DFT results

According to PBEsol, a (110) slab of Fe2CoNiB2 [#42] (thickness t = 5.4 Å) has a density of states within about 0.2 eV of the Fermi level of 0.809 states/eV per atom, a spin polarisation near the Fermi level of -52.41 % and a largest spin moment on one atom of 2.885 μB. According to AM05, a (001) slab of FeB-type titanium monosilicide [#62] (thickness t = 10.0 Å) has a density of states within about 0.2 eV of the Fermi level of 0.856 states/eV per atom. At the PBE+D3(BJ) level, YInCl2 [#160] shows a density of states within about 0.2 eV of the Fermi level of 1.034 states/eV per atom and a mean Fermi velocity of 1.666 10⁵ m/s. According to LDA, a nanosheet of MoReSe4 [#8] (2L) has a density of states within about 0.2 eV of the Fermi level of 0.423 states/eV per atom. At the PBEsol level, a thin film exposing the (101) face of TiSb2 (titanium diantimonide) (ca. 11 Å thick) shows a density of states within about 0.2 eV of the Fermi level of 0.629 states/eV per atom. At the r2SCAN+rVV10 level, the (100) surface of IrO2 [P42/mnm] (4.5 Å film) shows a density of states within about 0.2 eV of the Fermi level of 0.829 states/eV per atom. According to PBEsol, CoNi [#123] has a density of states within about 0.2 eV of the Fermi level of 1.167 states/eV per atom, a spin polarisation near the Fermi level of -72.98 % and a largest spin moment on one atom of 1.734 μB. In the lab, CoNi (Fm-3m) shows an ordered moment of 1.8 μB (for Co, neutron diffraction). At the PBEsol level, MnP-type zirconium monotelluride shows a density of states within about 0.2 eV of the Fermi level of 0.431 states/eV per atom. At the PBEsol level, a (110) slab of Ir4ZnAlB4 [#12] (thickness t = 8.5 Å) shows a density of states within about 0.2 eV of the Fermi level of 0.580 states/eV per atom. According to LDA, a (001) slab of VSi2 (vanadium disilicide) [#70] (thickness t = 8.3 Å) has a density of states within about 0.2 eV of the Fermi level of 0.854 states/eV per atom. At the r2SCAN+D3(BJ)-ATM+SOC level, a nanosheet of ordered TiSTe0.25Se0.75 [#156] (thickness 1 layer) shows a density of states within about 0.2 eV of the Fermi level of 0.230 states/eV per atom. At the r2SCAN+rVV10 level, a sheet of WSTe [Pm] (2 layers) shows a density of states within about 0.2 eV of the Fermi level of 0.229 states/eV per atom. At the PBE level, a (001) slab of Hf3C2N [#71] (thickness t = 9.7 Å) shows a density of states within about 0.2 eV of the Fermi level of 0.401 states/eV per atom. At the RPBE level, a (100) slab of HfSiTe (hafnium silicon telluride) [#129] (thickness t = 7.3 Å) (remark: doubtful) shows a density of states within about 0.2 eV of the Fermi level of 0.357 states/eV per atom. According to r2SCAN, a thin film exposing the (111) face of LiZn (ca. 14 Å thick, outermost lithium exchanged for magnesium) (remark: doubtful) has a density of states within about 0.2 eV of the Fermi level of 0.327 states/eV per atom. At the PBEsol level, a (110) slab of Fe3Ni2 [#12] (thickness t = 11.2 Å) shows a density of states within about 0.2 eV of the Fermi level of 0.989 states/eV per atom, a spin polarisation near the Fermi level of -38.19 % and a largest spin moment on one atom of 2.725 μB. According to r2SCAN+rVV10, D023 hafnium trialuminide [#139] has a density of states within about 0.2 eV of the Fermi level of 0.277 states/eV per atom. At the PBEsol level, a (010) slab of TiNbSi2 [#65] (thickness t = 9.0 Å) shows a density of states within about 0.2 eV of the Fermi level of 0.694 states/eV per atom. According to r2SCAN, a (0001) slab of Fe2PtNi9 [#164] (thickness t = 18.6 Å) has a density of states within about 0.2 eV of the Fermi level of 0.701 states/eV per atom, a spin polarisation near the Fermi level of -60.66 % and a largest spin moment on one atom of 3.344 μB. At the revPBE level, rutile vanadium dioxide [#136] shows a density of states within about 0.2 eV of the Fermi level of 0.511 states/eV per atom, a spin polarisation near the Fermi level of 98.33 % and a largest spin moment on one atom of 0.849 μB. According to r2SCAN, a (100) slab of BaAl4 [#139] (thickness t = 9.0 Å) has a density of states within about 0.2 eV of the Fermi level of 0.445 states/eV per atom. According to PBE+D3, LiCd [#166] has a density of states within about 0.2 eV of the Fermi level of 0.360 states/eV per atom and a mean Fermi velocity of 9.763 10⁵ m/s. At the vdW-DF-cx level, a (001) slab of TaNb2C3 [#71] (thickness t = 9.5 Å) shows a density of states within about 0.2 eV of the Fermi level of 0.405 states/eV per atom. According to LDA (VWN), a thin film exposing the (110) face of IrAl (ca. 11 Å thick, outermost aluminum exchanged for platinum) (remark: doubtful) has a density of states within about 0.2 eV of the Fermi level of 0.555 states/eV per atom. According to PBE, a (111) slab of AgCo3 [#221] (thickness t = 8.5 Å) has a density of states within about 0.2 eV of the Fermi level of 1.009 states/eV per atom, a spin polarisation near the Fermi level of -71.25 % and a largest spin moment on one atom of 1.837 μB. At the r2SCAN level, a (11-20) slab of ordered Hf0.25Zr0.75 [#187] (thickness t = 9.5 Å) (remark: doubtful) shows a density of states within about 0.2 eV of the Fermi level of 0.675 states/eV per atom. At the PBE level, a (110) slab of L10 titanium aluminide (thickness t = 10.0 Å) shows a density of states within about 0.2 eV of the Fermi level of 0.902 states/eV per atom. According to PBEsol, the (010) surface of IrCu5Al4 [C2/m] (8.0 Å film) has a density of states within about 0.2 eV of the Fermi level of 0.438 states/eV per atom. At the LDA level, a (11-20) film of CoNiGeSi3 (about 8 Å thick) shows a density of states within about 0.2 eV of the Fermi level of 0.448 states/eV per atom. At the vdW-DF-C09 level, a (100) slab of PtNiGe [#59] (thickness t = 5.6 Å) shows a density of states within about 0.2 eV of the Fermi level of 0.578 states/eV per atom. According to r2SCAN, a (10-10) slab of hcp cobalt [#194] (thickness t = 12.8 Å) has a density of states within about 0.2 eV of the Fermi level of 0.793 states/eV per atom, a spin polarisation near the Fermi level of -66.10 % and a largest spin moment on one atom of 2.025 μB. According to PBEsol, a thin film exposing the (110) face of ScPdSb (roughly 9 angstroms thick, using the ordered phase's crystallographic axes, outermost antimony atoms replaced by tantalum) has a density of states within about 0.2 eV of the Fermi level of 0.788 states/eV per atom.